- Hf2CuGe2(010) slab (#12), thickness t = 7.6 Å: hybrid DFT (HSE06) density of states within about 0.2 eV of the Fermi level 0.495 states/eV per atom
- TiMoPd6 (#25), neutral vacant titanium site, 32-atom host supercell: HISS density of states within about 0.4 eV of the Fermi level 0.471 states/eV per atom
- Hg6SeTe5 (P2), neutral Se-on-Te antisite (site 2 of 3), 24-atom cell, from the pure elements: MACE-MPA-0+D3(BJ) (machine-learned potential) defect formation energy -0.18 eV
- BaAlGeF (#129): DFT (r2SCAN) calculated band gap 0.00 eV
- Mg2Nb2O7(110) slab (#12), thickness t = 5.2 Å: hybrid DFT (HSE06) calculated band gap 5.34 eV
- Fe4Al3Si (#123), substitutional germanium impurity at the aluminum site (14-fold site), 1-in-12 replacement: DFT (PBEsol) lattice constant a 2.803 Å, lattice constant c 11.32 Å, mean distance from the doped site to its 14 nearest neighbours 2.601 Å, change in volume per atom -0.171 %
- Ba2Mn3As2O2(100) slab (#139), thickness t = 5.9 Å: MACE-MPA-0 (machine-learned potential) (remark: not the ground state) surface energy 0.50 J/m²
- BiSbTe3 (#160), sheet, N = 2 layers: PBEsol+D3 calculated smallest direct gap 0.521 eV
- In3Al2P3Sb2(11-20) slab (#160), thickness t = 8.4 Å: hybrid DFT (HSE06) calculated band gap 1.61 eV
- MgCoCrS4 (#74), substitutional phosphorus impurity at the sulfur site (next to 2 Co, 1 Cr and 1 Mg), 1-in-16 replacement: DFT (r2SCAN) substitution energy 1.97 eV
- Ba4Mg5Y, (110) film, approximately 12 Å thick, indexed in the unit cell of the ordered structure: DFT (r2SCAN) density of states within about 0.2 eV of the Fermi level 1.108 states/eV per atom
- AcOH (R-3m), (10-10) surface, 3.6 Å film: DFT-LDA calculated band gap 2.54 eV
- gamma′-Ni3Al(311) slab, thickness t = 6.4 Å: hybrid DFT (HSE06) net moment 0.41 μB per atom
- Ca2CdI6 (#12), sheet, N = 3 layers: r2SCAN+D3(BJ) electron affinity 3.75 eV
- AgCu3Al6 (#156), substitutional palladium impurity at the copper site (site 1 of 3), 1-in-12 replacement: MS-B86bl (remark: doubtful: it includes the strain energy of another functional's geometry) substitution energy -1.89 eV
- Mg5ZnGa2 (#194), substitutional copper impurity at the zinc site, 1-in-6 replacement: hybrid DFT (HSE06) (remark: doubtful) substitution energy -0.34 eV
- Hf3BSe3 (P21/m): hybrid DFT (HSE06) density of states within about 0.4 eV of the Fermi level 0.189 states/eV per atom
- CuInHf2O6 (#146): r2SCAN+D3(BJ) lattice constant a 5.409 Å, lattice constant c 14.61 Å
- Na3LuCl6(11-20) slab (#148), thickness t = 14.0 Å: PET-OMAD-S (machine-learned potential) surface energy 0.22 J/m²
- MnCoSn4(100) slab (#97), thickness t = 9.6 Å: hybrid DFT (HSE06) net moment 0.91 μB per atom
- VCo3 (#221), substitutional antimony impurity at the cobalt site, 1-in-24 replacement: DFT (PBEsol) substitution energy 0.82 eV
- CaFe4Sb12 (Im-3), neutral Ca interstitial, 34-atom cell, from the pure elements: DFT (r2SCAN) (remark: doubtful) defect formation energy -0.09 eV
- Nb6SnWS16 (#6): r2SCAN+D3(BJ) (remark: doubtful: the average over energy may be far from the value at the Fermi level itself, and can even change the other way) density of states within about 0.4 eV of the Fermi level 0.604 states/eV per atom
- YCuO3 (Pnma): PBEsol+DMFT largest lasting moment of a d shell in the paramagnet 0.000 μB, largest instantaneous moment of a d shell 0.839 μB
- HfPtNiIn(110) slab (#216), thickness t = 11.3 Å: hybrid DFT (HSE06) work function 4.24 eV
- Co3Pt5(110) slab (#123), thickness t = 5.7 Å: DFT (r2SCAN) calculated band gap 0.00 eV
- BaRhAg2In4(11-20) slab (#166), thickness t = 11.5 Å: r2SCAN+SOC (remark: doubtful: it includes the strain energy of another functional's geometry) surface energy 0.65 J/m²
- Nb8Sn(100) slab (#139), thickness t = 9.8 Å: DFT (r2SCAN) mean distance to the nearest neighbour 2.735 Å, distance between the film's outermost nuclei 8.179 Å, shortest distance between two atoms 2.638 Å
- CaLaPdAu (F-43m), (110) surface, 5.1 Å film: r2SCAN+SOC work function 2.63 eV
- Ta2CoSi2 (#12): DFT (r2SCAN) density of states within about 0.2 eV of the Fermi level 0.436 states/eV per atom
- V6TeSe (Pm-3): AM05 volume 13.5 Å³ per atom
- Ga6Al2N5P3 (#8): BEEF-vdW density of states within about 0.4 eV of the Fermi level 0.034 states/eV per atom